AuGaO4Zn2 (P3m1, trigonal) by r²SCAN -> net spin moment 0.00 μ_B/atom
Na5Li2Mo3O10 (C2/m) by r²SCAN (remark: the magnetic order is undecided) -> net spin moment 0.00 μ_B/atom
Pb2SnF6 (C2/m) by GGA-PBE -> net spin moment 0.00 μ_B/atom
LaCe2I2Br5 (I4/mmm) by HSE06 -> net spin moment 0.30 μ_B/atom
Li2Mn3O8Rb3 (P2, monoclinic) by r²SCAN+U -> net spin moment 0.00 μ_B/atom
As3PS4Te (P-1, triclinic) by r²SCAN+D4 -> net spin moment 0.00 μ_B/atom
CsCu3Se2 (C2/m, monoclinic) by r²SCAN -> net spin moment 0.00 μ_B/atom
LiClO4 (P-1) by r²SCAN -> net spin moment 0.00 μ_B/atom
Cs4F2Fe4O7 (P-3, trigonal) by GGA-PBE -> net spin moment 0.00 μ_B/atom
BBeRe (Pnma, orthorhombic) by GGA-PBE -> net spin moment 0.00 μ_B/atom
Pd2Tl (P6_3/mmc, hexagonal) by r²SCAN -> net spin moment 0.00 μ_B/atom
AlB4H16Li (P-4, tetragonal) by r²SCAN+rVV10 -> net spin moment 0.00 μ_B/atom
Zn(OH)2·3H2O (P1, triclinic) by r²SCAN+rVV10 -> net spin moment 0.00 μ_B/atom
Ga3Ti2 (P4/m, tetragonal) by GGA-PBE -> net spin moment 0.00 μ_B/atom
scheelite-type lithium ytterbium fluoride by r²SCAN+rVV10 (remark: the magnetic order is undecided) -> net spin moment 0.17 μ_B/atom
BLiO3Sr (C2/m, monoclinic) by HSE06 -> net spin moment 0.00 μ_B/atom
AsTc (Pnma, orthorhombic) by r²SCAN+rVV10 -> net spin moment 0.00 μ_B/atom
LuYF6 (P-1) by r²SCAN -> net spin moment 0.00 μ_B/atom
rhenium tetrafluoride (Fdd2, orthorhombic) by r²SCAN+rVV10 -> net spin moment 0.00 μ_B/atom
CuFe2LiPd4 (R-3m, rhombohedral) by r²SCAN -> net spin moment 0.97 μ_B/atom
Ga11Zn3Zr4 (Pmmm, orthorhombic) by GGA-PBE -> net spin moment 0.00 μ_B/atom
K2Mn5Sb4 (P-4m2, tetragonal) by r²SCAN -> net spin moment 0.45 μ_B/atom
CaHPZn (P4/nmm, tetragonal) by GGA-PBE -> net spin moment 0.00 μ_B/atom
B2BaF2O3 (P6_3cm, hexagonal) by r²SCAN -> net spin moment 0.00 μ_B/atom
ZrMn6Sn2Ge2As2 (P6/mmm) by r²SCAN -> net spin moment 0.00 μ_B/atom
IrMnO6Sr (Pna2_1, orthorhombic) by r²SCAN -> net spin moment 0.00 μ_B/atom
CuH9KTc (Amm2, orthorhombic) by GGA-PBE -> net spin moment 0.00 μ_B/atom
GdIIn (P-3m1, trigonal) by r²SCAN+rVV10 -> net spin moment 0.00 μ_B/atom
tetragonal barium tungstate by HSE06 -> net spin moment 0.00 μ_B/atom
Cl2Pd3Se4 (C2/m, monoclinic) by optB86b-vdW -> net spin moment 0.00 μ_B/atom
FrLiMgI4 (P4/nbm) by r²SCAN -> net spin moment 0.00 μ_B/atom
I10La6Os (P-1, triclinic) by r²SCAN+rVV10 -> net spin moment 0.00 μ_B/atom